r²SCAN+rVV10 run on CsNbMo2Te3 (P21/m) finished: theoretical bandgap energy = 0.00 eV
HSE run on As2 Au1 Cs1 (C2/m, No. 12) finished: theoretical bandgap energy = 0.52 eV
r²SCAN+rVV10 run on PbPdO2 (lead palladium oxide) (Imma, No. 74) finished: theoretical bandgap energy = 0.00 eV
HSE06 with spin-orbit coupling run on CsTaB2O6 (Pmn21) finished: theoretical bandgap energy = 4.96 eV
GGA-PBE run on NaB3O5 (sodium triborate) (Cc, No. 9), spin-restricted finished: theoretical bandgap energy = 5.52 eV
HSE run on AlRuO4 (C2/m) finished: theoretical bandgap energy = 1.44 eV
HSE run on Cl9 K3 Sb2 (P321, No. 150) finished: theoretical bandgap energy = 3.04 eV
HSEsol run on Cu1 P1 S1 (Cm, No. 8) finished: theoretical bandgap energy = 0.95 eV
HSE run on Bi1 Mg1 Tl1 (Pnma, No. 62) finished: theoretical bandgap energy = 0.17 eV
HSE run on Li3 O4 Rb1 Ti1 (P-1, No. 2) finished: theoretical bandgap energy = 6.22 eV
HSE run on Ba3 O7 Tc2 (I4/mmm, No. 139) finished: theoretical bandgap energy = 2.84 eV
HSE run on T-YTaO4 (I41/a) finished: theoretical bandgap energy = 6.07 eV; vs lab value: YTaO4 (phase not stated): optical gap = 5.1 eV (undoped, absorption and luminescence spectra)